SnGe<sub>4</sub>Te<sub>4</sub>Se (space group R3m), Si atom occupying a Se lattice site
functional: a hydrogen-like model (on r2SCAN's band mass)
remark: a hydrogen-like estimate
acceptor energy level E<sub>A</sub> measured from the top of the valence band: 0.00 eV
min(E<sub>T</sub> − E<sub>V</sub>, E<sub>C</sub> − E<sub>T</sub>) for the deepest defect level: 0.00 eV

monoclinic Cu2SiS3 (space group Cc), Al on Si's site
functional: r2SCAN, against HSE06's band edges
acceptor energy level E<sub>A</sub> measured from the top of the valence band: 0.14 eV
min(E<sub>T</sub> − E<sub>V</sub>, E<sub>C</sub> − E<sub>T</sub>) for the deepest defect level: 0.14 eV

Si, substitutional Mg impurity
functional: r2SCAN, against HSE06's band edges
acceptor energy level E<sub>A</sub> measured from the top of the valence band: 0.67 eV
min(E<sub>T</sub> − E<sub>V</sub>, E<sub>C</sub> − E<sub>T</sub>) for the deepest defect level: 0.48 eV

BiLaO<sub>3</sub> (space group R3c), Cu atom occupying a Bi lattice site
functional: r2SCAN, against HSE06's band edges
acceptor energy level E<sub>A</sub> measured from the top of the valence band: 1.06 eV
min(E<sub>T</sub> − E<sub>V</sub>, E<sub>C</sub> − E<sub>T</sub>) for the deepest defect level: 1.72 eV

2H-WS<sub>2</sub> (space group P6<sub>3</sub>/mmc), As atom occupying a S lattice site
functional: a hydrogen-like model (on r2SCAN+rVV10's band mass)
remark: a hydrogen-like estimate
acceptor energy level E<sub>A</sub> measured from the top of the valence band: 0.09 eV
min(E<sub>T</sub> − E<sub>V</sub>, E<sub>C</sub> − E<sub>T</sub>) for the deepest defect level: 0.09 eV

InCdPSe (space group R3m), Fe atom occupying an In lattice site
functional: r2SCAN+rVV10, against HSE06's band edges
acceptor energy level E<sub>A</sub> measured from the top of the valence band: 1.15 eV
min(E<sub>T</sub> − E<sub>V</sub>, E<sub>C</sub> − E<sub>T</sub>) for the deepest defect level: 0.21 eV

BiMgBaF (space group P4/nmm), Cu atom occupying a Mg lattice site
functional: r2SCAN+rVV10, against HSE06's band edges
acceptor energy level E<sub>A</sub> measured from the top of the valence band: 0.25 eV
min(E<sub>T</sub> − E<sub>V</sub>, E<sub>C</sub> − E<sub>T</sub>) for the deepest defect level: 0.25 eV

Zn<sub>4</sub>CdTe<sub>4</sub>Se (space group Imm2), Sb atom occupying a Se lattice site
functional: r2SCAN+rVV10, against HSE06's band edges
acceptor energy level E<sub>A</sub> measured from the top of the valence band: 0.52 eV
min(E<sub>T</sub> − E<sub>V</sub>, E<sub>C</sub> − E<sub>T</sub>) for the deepest defect level: 0.52 eV

GeAs<sub>4</sub>Se<sub>7</sub> (space group P-3m1), Mn atom occupying an As lattice site
functional: r2SCAN+rVV10, against HSE06's band edges
acceptor energy level E<sub>A</sub> measured from the top of the valence band: 0.33 eV
min(E<sub>T</sub> − E<sub>V</sub>, E<sub>C</sub> − E<sub>T</sub>) for the deepest defect level: 0.33 eV

ordered Ga<sub>0.5</sub>Al<sub>1.5</sub>O<sub>3</sub> (space group P-1), O self-interstitial
functional: r2SCAN, against HSE06's band edges
acceptor energy level E<sub>A</sub> measured from the top of the valence band: 3.07 eV
min(E<sub>T</sub> − E<sub>V</sub>, E<sub>C</sub> − E<sub>T</sub>) for the deepest defect level: 2.69 eV

M'-TaYO<sub>4</sub> (space group P2/c), Sn atom occupying a Ta lattice site
functional: r2SCAN, against HSE06's band edges
acceptor energy level E<sub>A</sub> measured from the top of the valence band: 1.30 eV
min(E<sub>T</sub> − E<sub>V</sub>, E<sub>C</sub> − E<sub>T</sub>) for the deepest defect level: 1.30 eV

Al2BiP (aluminum bismuth phosphide) (space group I-42d), Ag-for-Al substitution (Ag_{Al})
functional: r2SCAN+rVV10, against HSE06's band edges
acceptor energy level E<sub>A</sub> measured from the top of the valence band: 0.31 eV
min(E<sub>T</sub> − E<sub>V</sub>, E<sub>C</sub> − E<sub>T</sub>) for the deepest defect level: 0.46 eV

ordered Sc<sub>0.125</sub>Ga<sub>0.875</sub>N (space group Cm), interstitial Sb atom
functional: r2SCAN, against HSE06's band edges
acceptor energy level E<sub>A</sub> measured from the top of the valence band: 2.78 eV

ordered CdTe<sub>0.75</sub>Se<sub>0.25</sub> (space group P-43m), As atom occupying a Te lattice site
functional: r2SCAN+rVV10, against HSE06's band edges
acceptor energy level E<sub>A</sub> measured from the top of the valence band: 0.42 eV
min(E<sub>T</sub> − E<sub>V</sub>, E<sub>C</sub> − E<sub>T</sub>) for the deepest defect level: 0.42 eV

Be4Te3Se (space group P-4m2), Sb on Se's site
functional: r2SCAN, against HSE06's band edges
acceptor energy level E<sub>A</sub> measured from the top of the valence band: 0.92 eV
min(E<sub>T</sub> − E<sub>V</sub>, E<sub>C</sub> − E<sub>T</sub>) for the deepest defect level: 0.92 eV

V<sub>2</sub>Bi<sub>24</sub>O<sub>41</sub> (space group P222), Na atom occupying a Bi lattice site
functional: r2SCAN, against HSE06's band edges
acceptor energy level E<sub>A</sub> measured from the top of the valence band: 0.74 eV
min(E<sub>T</sub> − E<sub>V</sub>, E<sub>C</sub> − E<sub>T</sub>) for the deepest defect level: 0.74 eV

CuCdGaS3 (space group Cm), Li on Cd's site
functional: a hydrogen-like model (on r2SCAN's band mass)
remark: a hydrogen-like estimate
acceptor energy level E<sub>A</sub> measured from the top of the valence band: 0.07 eV
min(E<sub>T</sub> − E<sub>V</sub>, E<sub>C</sub> − E<sub>T</sub>) for the deepest defect level: 0.07 eV

Zn<sub>4</sub>CdSe<sub>4</sub>S (space group Imm2), Li atom occupying a Zn lattice site
functional: r2SCAN, against HSE06's band edges
acceptor energy level E<sub>A</sub> measured from the top of the valence band: 0.19 eV
min(E<sub>T</sub> − E<sub>V</sub>, E<sub>C</sub> − E<sub>T</sub>) for the deepest defect level: 0.19 eV

Be2Si2AsP3 (space group C2), Sn on As's site
functional: r2SCAN, against HSE06's band edges
acceptor energy level E<sub>A</sub> measured from the top of the valence band: 1.12 eV
min(E<sub>T</sub> − E<sub>V</sub>, E<sub>C</sub> − E<sub>T</sub>) for the deepest defect level: 0.56 eV

BeZnSi2As4 (space group I-4), Li on Be's site
functional: a hydrogen-like model (on r2SCAN's band mass)
remark: a hydrogen-like estimate
acceptor energy level E<sub>A</sub> measured from the top of the valence band: 0.05 eV
min(E<sub>T</sub> − E<sub>V</sub>, E<sub>C</sub> − E<sub>T</sub>) for the deepest defect level: 0.05 eV

SnBe<sub>2</sub>SiAs<sub>4</sub> (space group I-4), In atom occupying a Si lattice site
functional: r2SCAN, against HSE06's band edges
acceptor energy level E<sub>A</sub> measured from the top of the valence band: 0.04 eV
min(E<sub>T</sub> − E<sub>V</sub>, E<sub>C</sub> − E<sub>T</sub>) for the deepest defect level: 0.04 eV

Sc<sub>2</sub>Se<sub>3</sub> (space group Fddd), Ca atom occupying a Sc lattice site
functional: a hydrogen-like model (on r2SCAN's band mass)
remark: a hydrogen-like estimate
acceptor energy level E<sub>A</sub> measured from the top of the valence band: 0.01 eV
min(E<sub>T</sub> − E<sub>V</sub>, E<sub>C</sub> − E<sub>T</sub>) for the deepest defect level: 0.01 eV

AlCd<sub>2</sub>AgTe<sub>4</sub> (space group I-42m), Mg atom occupying an Al lattice site
functional: a hydrogen-like model (on r2SCAN+rVV10's band mass)
remark: a hydrogen-like estimate
acceptor energy level E<sub>A</sub> measured from the top of the valence band: 0.06 eV
min(E<sub>T</sub> − E<sub>V</sub>, E<sub>C</sub> − E<sub>T</sub>) for the deepest defect level: 0.06 eV

ordered GaAs<sub>0.75</sub>P<sub>0.25</sub> (space group P-43m), Fe atom occupying a Ga lattice site
functional: r2SCAN, against HSE06's band edges
acceptor energy level E<sub>A</sub> measured from the top of the valence band: 0.71 eV
min(E<sub>T</sub> − E<sub>V</sub>, E<sub>C</sub> − E<sub>T</sub>) for the deepest defect level: 0.71 eV

La<sub>2</sub>O<sub>4</sub> (space group C2/m), interstitial N atom
functional: r2SCAN, against HSE06's band edges
acceptor energy level E<sub>A</sub> measured from the top of the valence band: 2.24 eV
min(E<sub>T</sub> − E<sub>V</sub>, E<sub>C</sub> − E<sub>T</sub>) for the deepest defect level: 2.24 eV

Bi<sub>2</sub>Si<sub>2</sub>O<sub>7</sub> (space group C2/m), O self-interstitial
functional: r2SCAN, against HSE06's band edges
acceptor energy level E<sub>A</sub> measured from the top of the valence band: 1.12 eV
min(E<sub>T</sub> − E<sub>V</sub>, E<sub>C</sub> − E<sub>T</sub>) for the deepest defect level: 1.12 eV

TaON (space group C2/m), interstitial Li atom
functional: r2SCAN, against HSE06's band edges
acceptor energy level E<sub>A</sub> measured from the top of the valence band: 3.36 eV

PdSr<sub>3</sub>As<sub>2</sub> (space group Pnma), interstitial N atom
functional: a hydrogen-like model (on r2SCAN+rVV10's band mass)
remark: a hydrogen-like estimate
acceptor energy level E<sub>A</sub> measured from the top of the valence band: 0.02 eV
min(E<sub>T</sub> − E<sub>V</sub>, E<sub>C</sub> − E<sub>T</sub>) for the deepest defect level: 0.02 eV

ZnAlPS (space group R3m), Mg on Al's site
functional: r2SCAN, against HSE06's band edges
acceptor energy level E<sub>A</sub> measured from the top of the valence band: 0.65 eV
min(E<sub>T</sub> − E<sub>V</sub>, E<sub>C</sub> − E<sub>T</sub>) for the deepest defect level: 0.65 eV

ZnCu<sub>2</sub>SiTeSe<sub>3</sub> (space group Cm), Pd atom occupying a Cu lattice site
functional: r2SCAN, against HSE06's band edges
acceptor energy level E<sub>A</sub> measured from the top of the valence band: 0.94 eV
min(E<sub>T</sub> − E<sub>V</sub>, E<sub>C</sub> − E<sub>T</sub>) for the deepest defect level: 0.40 eV

ZnCu<sub>2</sub>SiTe<sub>2</sub>S<sub>2</sub> (space group C2), S vacancy
functional: r2SCAN, against HSE06's band edges
acceptor energy level E<sub>A</sub> measured from the top of the valence band: 1.09 eV
min(E<sub>T</sub> − E<sub>V</sub>, E<sub>C</sub> − E<sub>T</sub>) for the deepest defect level: 0.69 eV

MgZnSn2As4 (space group I-4), Zn on Sn's site
functional: r2SCAN+rVV10, against HSE06's band edges
acceptor energy level E<sub>A</sub> measured from the top of the valence band: 0.12 eV
min(E<sub>T</sub> − E<sub>V</sub>, E<sub>C</sub> − E<sub>T</sub>) for the deepest defect level: 0.30 eV